Computed values

## C on Ga's site with added H near the interface of Si3N4 on the polar faces of GaN, depth 3.7 Å in the GaN, Ga-polar (0001) face against Si3N4, interface 1
r2SCAN meta-GGA results
remark: one site in one model; not checked against measurements
energy required to remove the H atom to a free neutral atom at fixed defect charge 0: 3.76 eV
E_b vs. free H atom (E_F = E_c of GaN, > 0 if bound): 3.76 eV

## Si on Ga's site with added H near the interface of Al2O3 on cation-terminated In0.5Ga0.5As(001), d = 3.7 Å into In0.5Ga0.5As, measured from interface 1 (Al2O3 on the upper, cation-terminated (001) face of In0.5Ga0.5As)
HSE06 hybrid DFT results
remark: one site in one model; includes a wider rearrangement of the stack; not checked against measurements
energy required to remove the H atom to a free neutral atom at fixed defect charge 0: 2.29 eV